Calculated properties

At the DFT-r2SCAN level, Ga5PtMg in P4/mmm, No. 123 shows an energy of formation of -0.26 eV per atom. At the DFT-r2SCAN level, AlAu3La2 in Pmm2, No. 25 shows an energy of formation of -0.87 eV per atom. According to r2SCAN+rVV10, CsBaTa6Cl18 in P-31c has an energy of formation of -1.84 eV per atom. According to r2SCAN+rVV10, CaAgRb2Br6 in P4/mmm, No. 123 has an energy of formation of -1.58 eV per atom. At the r2SCAN+rVV10 level, ZnLa2RaS5 in I4/mcm, No. 140 shows an energy of formation of -2.19 eV per atom. According to DFT-r2SCAN, SrAl2Si2O8 in P-3c1 has an energy of formation of -3.26 eV per atom. According to r2SCAN+U+rVV10, MoFr2OCl5 in I4mm, No. 107 has an energy of formation of -1.79 eV per atom. According to r2SCAN+U, Cu2Ti3NbP6O24 in R3, No. 146 has an energy of formation of -2.58 eV per atom. In the lab, CuGe3Se4 (phase not stated) shows a formation enthalpy of -246 kJ/mol (298 K, EMF). At the DFT-r2SCAN level, CuGe3Se4 in Pmn21, No. 31 shows an energy of formation of -0.14 eV per atom. At the DFT-r2SCAN level, NaY2IrO6 in P21/c shows an energy of formation of -2.52 eV per atom. According to DFT-r2SCAN, Mo3Lu2O12 in P-421m, No. 113 has an energy of formation of -2.69 eV per atom. According to DFT-r2SCAN, Cu3RuCl2F6 in C2/m has an energy of formation of -1.47 eV per atom. At the DFT-r2SCAN level, AgPd2CoSc4 in R-3m, No. 166 shows an energy of formation of -0.58 eV per atom. According to DFT-r2SCAN, Zn3Rh2Ca3 in Cmcm, No. 63 has an energy of formation of -0.45 eV per atom. According to r2SCAN+rVV10, PuPmK2Te4 in P2/m, No. 10 has an energy of formation of -1.57 eV per atom. According to DFT-r2SCAN, In2CuPd3 in P4/mmm, No. 123 has an energy of formation of -0.44 eV per atom. According to DFT-r2SCAN, ZnAuCuTi in F-43m, No. 216 has an energy of formation of -0.24 eV per atom. According to r2SCAN+rVV10, RbBa2Cl5 in Immm has an energy of formation of -2.75 eV per atom. According to DFT-r2SCAN, Zn2MgLa in Fm-3m, No. 225 has an energy of formation of -0.34 eV per atom. According to DFT-r2SCAN, La5YS6 in C2/m has an energy of formation of -2.40 eV per atom. At the DFT-r2SCAN level, Ni4PdCu4 in I4/mmm shows an energy of formation of 0.03 eV per atom. At the DFT-r2SCAN level, CuNi15Sb4 in P4/mmm, No. 123 shows an energy of formation of -0.07 eV per atom. According to r2SCAN+rVV10, KCaAlTe3 in Cmcm has an energy of formation of -1.24 eV per atom. At the r2SCAN+rVV10 level, NH4Sn(C2O4)F in P21/c shows an energy of formation of -1.13 eV per atom.